[DD-r²SCANH] AlSiCN (P3m1): bandgap difference (lowest direct − fundamental, DD-r2SCANH) = 1.01 eV
[the study of adsorption in the RPA (on RPBE's orbitals and structures)] nickel oxide NiO (Fm-3m), (100) facet, sites: 2: energy of on-top OH relative to the most favourable alternative site in the random-phase approximation = -0.04 eV
[hybrid DFT (HSE06)] CoTeO3 (Pnma): largest atomic magnetic moment = 2.63 Bohr magnetons, magnetisation μ0M = 0.00 T, energy of the lowest non-ferromagnetic order relative to the ferromagnetic state = -10 meV per magnetic atom
[DFT (r2SCAN)] Mo2SbS2 (C2/m): density ρ = 5.93 g/cm^3, crystal binding energy relative to isolated atoms = 4.39 eV/atom, N(EF) = 0.419 per eV per atom
[RPBE] intermetallic WRu2 (I4_1/amd), (116) facet: H adsorption energy (RPBE) = -0.56 eV, RPBE Ead(CO) = -1.63 eV, ΔE_H* − ΔE_CO* from RPBE = 1.06 eV
[r²SCANh] Ba12Sr4HfTi15O48 (R3m): calculated band-gap energy (incl. SOC) = 3.61 eV, density ρ = 5.97 g/cm^3, formation energy with respect to competing phases = 8 meV/atom
[r²SCAN+rVV10] ThNI (P4/nmm): enthalpy of formation = -2.06 eV/atom
[r²SCAN+rVV10] Hg4TeSeS2 (I-42m): calculated bandgap = 0.00 eV
[r²SCAN, against HSE06's band edges] ZnSiO3 (Ibam), interstitial hydrogen atom (H_{i}) (remark: relaxed again into space group Pbca, with a volume 21% smaller than its try's): EC − ED = 1.32 eV, acceptor ionization energy = 4.21 eV, depth of the defect's deepest level from the nearer band edge = 1.32 eV, formation energy of interstitial H⁺ with the Fermi level at the valence band maximum (H2 gas reference) = -2.11 eV
[DFT (r2SCAN)] intermetallic Mn17Fe12 (I-43m), (110) facet: work function Φ = 4.13 eV
[BEEF-vdW, on RPBE's structures] hafnium tantalum carbide HfTa5C5 (C2/m), (010) facet: E_ads(H) from BEEF-vdW = -0.34 eV
[r²SCANh] indium gallium molybdenum oxide InGa15Mo8O48 (Fmm2): calculated band-gap energy (incl. SOC) = 1.88 eV, density ρ = 6.02 g/cm^3, formation energy with respect to competing phases = 84 meV/atom